Au_Pb in Ca3F8Pb in P4/mmm (1/4 substitution) was studied in PBE+D3(BJ) (remark: doubtful: it includes the strain energy of another functional's geometry), where its substitution energy E_sub equals 5.77 eV.
Zn_In in GaInTe2 in R-3m (1/7 substitution) was studied in PET-OMat-S (machine-learned potential), where its substitution energy E_sub equals 0.24 eV.
Within r2SCAN+D3(BJ)-ATM, Si substituting for Ga (site 2 of 3) in InGaN2 in Cm (1 in 9) is found to have a substitution energy E_sub of -0.45 eV.
Sn_Ti (site 2 of 2) in HfN4Ti3 in R-3m (1/12 substitution) was studied in PBEsol, where its substitution energy E_sub equals 6.85 eV.
Within r2SCAN, Ge substituting for Si (site 3 of 4) in ZrPt3Si4 in Pm (1 in 16) is found to have a substitution energy E_sub of 0.15 eV.
Zr_Ti in CoGa5Ti in P4/mmm (1/4 substitution) was studied in LDA (remark: doubtful: it includes the strain energy of another functional's geometry), where its substitution energy E_sub equals -0.52 eV.
Al_Si (site 2 of 2) in C2MoSi in P3m1 (1/8 substitution) was studied in PBE, where its substitution energy E_sub equals 0.59 eV.
Ag_Si in silica in I41/amd (1/10 substitution) was studied in PBE+D3 (remark: doubtful: it includes the strain energy of another functional's geometry), where its substitution energy E_sub equals 10.96 eV.
Within r2SCAN, Mn_V (6-fold site) in AlO4V2 in Imma (1/8 substitution) is found to have a substitution energy E_sub of 1.05 eV.
Br_Se (site 2 of 2) in Ga2SSe in P3m1 (1/8 substitution) was studied in PBE+D3(BJ), where its substitution energy E_sub equals 0.81 eV.
Within PET-OMat-S (machine-learned potential), Ge substituting for Al in GaAlPSb in R3m (1 in 7) is found to have a substitution energy E_sub of 0.62 eV.
Within r2SCAN+SOC, Sn substituting for Nb in TaNbC2 in Pmma (1 in 8) (remark: doubtful: it includes the strain energy of another functional's geometry) is found to have a substitution energy E_sub of 5.88 eV.